First-principles data

When a surface Zn atom (bonded to 3 O, and to O of the adsorbate; 1.3 Å below the adsorbate-free surface's top heavy atom; one of 2 alike) beside the adsorbed product of the step OH* + H2O2 → OOH* + H2O on hydroxylated w-ZnO(0001) with a bridging OH coverage of 5.6 nm⁻² (adsorbate coverage of 0.92 per nm²) is calculated with r2SCAN ΔSCF on r2SCAN+rVV10 geometries (remark: the slab has an unscreened polarization field; the product may have lower forms), the Zn 2p3/2 core-level shift from the substrate line (final-state part only) is 0.13 eV.